Within SevenNet-0 (machine-learned potential), a sheet of In2SeS (+1% biaxial strain in its plane) (remark: without LO-TO splitting) is found to have an ω_max(Γ) of 263 cm^-1. Within TPSS, tetragonal ordered Ge₀.₁Si₀.₉ (space group I-4m2, no. 119) (remark: doubtful: it includes the strain energy of another functional's geometry) is found to have a formation energy from the elements of 0.01 eV per atom. trigonal InB₂AlN₄ (space group P3m1, no. 156) was studied in MACE-MPA-0 (machine-learned potential), where its B_0 equals 213 GPa. Within PBEsol, tetragonal Zr₂GeSiO₈ (space group P-4m2, no. 115) (+3% (100) biaxial strain, out-of-plane dimension fixed) is found to have a total energy per atom referenced to zero strain of 27.34 meV per atom and an avg. in-plane stress (+ = tension) of 5.868 GPa. monoclinic NbZr₄HfN₆ (space group Cm, no. 8) ((001) biaxial strain, ε = -1.5%) was studied in PBEsol, where its calculated band gap E_g equals 0.00 eV. Within SevenNet-l3i5 (machine-learned potential), trigonal ordered In₀.₅Ga₀.₅N (space group P3m1, no. 156) ((0001) biaxial strain, ε = -2%) is found to have a lowest Γ-point phonon frequency excluding acoustic modes (imaginary reported as negative) of 106.1 cm^-1. orthorhombic Pb₃SnS₄ (space group Cmmm, no. 65) (under an applied pressure of 2 GPa) was studied in PBEsol, where its lowest Γ-point phonon frequency excluding acoustic modes (imaginary reported as negative) equals -32.41 cm^-1. cubic TiPbO₃ (starting symmetry: Pmmm) was studied in PBEsol, where its energy difference ΔE with respect to the I4/m phase equals 3.00 meV per atom. Ga2O3 (space group R-3) was studied in PBEsol, where its lattice parameter a equals 5.035 Å, its c-axis length equals 13.90 Å, its density equals 6.118 g/cm^3, its average distance from each atom to its closest neighbor equals 1.919 Å, its minimum first-shell distance around O equals 1.899 Å and its distance from oxygen to the furthest atom in its first coordination sphere equals 2.155 Å. In the lab, Ga2O3 (corundum, R-3c) shows a density of 6.44 g/cm³ (calculated from unit cell). Within r2SCAN, a freestanding sheet of SnMgS₂ (uniaxial strain of +4% parallel to the shortest primitive vector) (remark: doubtful) is found to have a directional harmonic mean hole mass ⟨1/m_h*⟩⁻¹ of 1.389 m_0. InGa2BP4 (space group P3m1) was studied in LDA (remark: doubtful), where its N(E) within ~0.2 eV of E_F equals 0.043 states/eV per atom. Au was studied in PBEsol, where its N(E) within ~0.2 eV of E_F equals 0.285 states/eV per atom, its average Fermi velocity equals 13.35 10⁵ m/s, its ħω_p (directional average) equals 8.891 eV and its directionally averaged resistivity–mean free path product equals 8.438 10⁻¹⁶ Ω m². Experiment gives Au (Fm-3m) a plasma energy of 9.02 eV (Drude fit to measurements, epsilon infinity taken as 1). BaPbZr2O6 (space group Amm2) was studied in PBE, where its directional harmonic mean hole mass ⟨1/m_h*⟩⁻¹ equals 1.661 m_0. Within GFN1-xTB (tight binding), rhombohedral AlGa₅N₆ (space group R3, no. 146) is found to have a B_0 of 98 GPa. Within PBE, tetragonal BiLiK₂Cl₆ (space group P4/mmm, no. 123) is found to have a formation energy from the elements of -1.64 eV per atom. hexagonal ScGaLu₂O₆ (space group P-6m2, no. 187) (uniaxial strain ε = +3% along [1-100]) was studied in PET-MAD-S 1.6 (machine-learned potential), where its volume per atom equals 12.6 Å^3/atom.